{"formula": "Mg6ZnO7", "sg": "No. 166", "case": "+0.5% (11-20) biaxial strain", "xc": "rigid-ion Morse (force field)", "E(ε) − E(0) [meV atom⁻¹]": 0.503, "average of the two in-plane principal stresses (tension taken as positive) [GPa]": 1.694}
{"formula": "hcp Mg", "case": "-3.6% (11-20) biaxial strain", "xc": "DFT-PBEsol", "remark": "doubtful", "Fermi velocity averaged over the Fermi surface [10⁵ m/s]": 9.658, "E(ε) − E(0) [meV atom⁻¹]": 12.33}
{"formula": "Ca2CdGe", "sg": "Fmmm", "xc": "DFT-PBE", "unit-cell edge length a [angstrom]": 7.961, "unit-cell parameter b [angstrom]": 10.17, "c-axis length [angstrom]": 10.20, "volumetric mass density [g/cm³]": 4.268, "average nearest-neighbour interatomic distance [angstrom]": 3.183, "maximum distance from Ge to its first-shell neighbors [angstrom]": 3.281}
{"formula": "Al4PAs3", "sg": "Pmm2", "xc": "HSE06@PBE", "calculated direct band gap [eV]": 2.080}
{"formula": "BiTaSe4", "case": "sheet, +1% uniaxial strain in its plane, at right angles to a shortest lattice vector", "xc": "optB88-vdW", "calculated band gap E_g [eV]": 0.00}
{"formula": "IrPt3Si4", "sg": "No. 6", "xc": "SevenNet-l3i5 (machine-learned potential)", "atomic volume [Å^3/atom]": 15.2}
{"formula": "Nb2WVO8", "sg": "No. 12", "case": "-0.8% (100) biaxial strain", "xc": "MACE-MPA-0 (machine-learned potential)", "remark": "not the ground state; doubtful: it relaxed to a cell whose proportions differ from the given one's by over 8%", "atomic volume [Å^3/atom]": 12.0}
{"formula": "In7AlP7As", "sg": "Pm", "case": "+1% biaxial strain in the (001) plane", "xc": "DFT-PBEsol", "calculated direct band gap [eV]": 0.543}
{"formula": "Al6C3O2", "sg": "No. 166", "xc": "MACE-MPA-0 (machine-learned potential)", "formation energy per atom [eV/atom]": -0.76}
{"formula": "AlN", "sg": "F-43m", "xc": "PBE+D3(BJ)", "remark": "doubtful: it includes the strain energy of another functional's geometry", "energy per atom referenced to the P63/mmc structure [meV atom⁻¹]": -71.67}
{"formula": "TeSe3", "sg": "No. 123", "case": "under uniaxial strain of +1.6% in the [001] direction", "xc": "DFT-PBEsol", "remark": "doubtful", "Fermi velocity averaged over the Fermi surface [10⁵ m/s]": 12.21, "E(ε) − E(0) [meV atom⁻¹]": 1.633}
{"formula": "monoclinic Ga2O3", "xc": "PBEsol+D3(BJ)", "calculated direct band gap [eV]": 1.937, "expt.": "smallest direct gap 4.9 eV (β, ARPES)"}
{"formula": "CuInO2", "sg": "No. 99", "xc": "PBE+U", "DOS near E_F (about ±0.2 eV) [states/eV per atom]": 0.331}
{"formula": "GaAlN2", "sg": "No. 156", "case": "+0.75% (11-20) biaxial strain", "xc": "DFT-PBE", "atomic volume [Å^3/atom]": 11.3}
{"formula": "In3GaSe4", "sg": "No. 156", "xc": "PET-OMat-S+D3(BJ) (machine-learned potential)", "formation energy per atom [eV/atom]": -0.49}
{"formula": "CoRu3Si8", "sg": "Pmmm", "xc": "DFT-PBE", "formation energy per atom [eV/atom]": -0.30}
{"formula": "Co2Os2O7", "sg": "No. 227", "xc": "DFT-r2SCAN", "magnetic moment per atom [μ_B/atom]": 0.28}
{"formula": "Fe3Ni3Se8", "sg": "No. 12", "case": "-3% (001) biaxial strain", "xc": "optB88-vdW", "DOS near E_F (about ±0.4 eV) [states/eV per atom]": 0.768, "electron spin polarization in an energy window around E_F [%]": -15.59, "maximum local spin moment [μB]": 0.796}
{"formula": "Zr2Ti3N5", "sg": "No. 12", "case": "under uniaxial strain of +1% in the [001] direction", "xc": "DFT-r2SCAN", "unit-cell edge length a [angstrom]": 10.31, "unit-cell parameter b [angstrom]": 3.094, "c-axis length [angstrom]": 7.696, "volumetric mass density [g/cm³]": 6.171, "average nearest-neighbour interatomic distance [angstrom]": 2.141, "shortest Ti–X distance (X in the first shell) [angstrom]": 2.109}
{"formula": "FeCo2Mn", "sg": "No. 12", "xc": "PET-OMat-S (machine-learned potential)", "minimum optical phonon frequency ω_min at the Γ point (imaginary modes negative) [cm-1]": 151.7}
{"formula": "Hf5TaC4", "sg": "No. 164", "xc": "MACE-MPA-0 (machine-learned potential)", "atomic volume [Å^3/atom]": 14.8}
{"formula": "ScGaN2", "sg": "Cm", "xc": "DFT (LDA)", "formation energy per atom [eV/atom]": -1.34}
{"formula": "ScYO3", "sg": "No. 194", "xc": "DFT-PBEsol", "m_e* [m_0]": 0.51}
{"formula": "Ba2FeNbO6", "sg": "No. 225", "xc": "DFT-PBEsol", "minimum optical phonon frequency ω_min at the Γ point (imaginary modes negative) [cm-1]": 120.3}
{"formula": "Al3PAs2", "sg": "Imm2", "xc": "PBE+D3", "atomic volume [Å^3/atom]": 22.5}
{"formula": "SnCd2Se3", "sg": "No. 139", "xc": "PET-OMAD-S (machine-learned potential)", "elastic stiffness c44 [GPa]": 19.48}
{"formula": "MnFe2Ni3", "sg": "No. 12", "case": "-1.5% (100) biaxial strain", "xc": "BLYP", "DOS near E_F (about ±0.4 eV) [states/eV per atom]": 0.991, "electron spin polarization in an energy window around E_F [%]": 4.90, "maximum local spin moment [μB]": 2.663}
{"formula": "ScAlN2", "sg": "No. 166", "case": "+2% (11-20) biaxial strain", "xc": "TPSS", "calculated direct band gap [eV]": 2.534}
{"formula": "Sr2HfSnO6", "sg": "No. 123", "xc": "DFT-r2SCAN", "calculated band gap E_g [eV]": 3.12}
{"formula": "orthorhombic perovskite KNbO3", "case": "+2.25% [100]/[010] shear strain", "xc": "MACE-MPA-0 (machine-learned potential)", "E(ε) − E(0) [meV atom⁻¹]": 1.712, "τ_shear [GPa]": 1.772}
{"formula": "MnSn2", "sg": "No. 140", "case": "under biaxial strain of -2.25% in the (100) plane, other dimensions fixed", "xc": "LDA (VWN)", "DOS near E_F (about ±0.2 eV) [states/eV per atom]": 0.607, "electron spin polarization in an energy window around E_F [%]": -28.38, "maximum local spin moment [μB]": 1.906, "expt.": "unstrained MnSn2 (CuAl2 (C16) type, I4/mcm): ordered moment 2.36 μB (for Mn, 77 K, neutron diffraction)"}
{"formula": "SnGeO4", "sg": "No. 65", "xc": "DFT-HSE06", "calculated direct band gap [eV]": 2.834}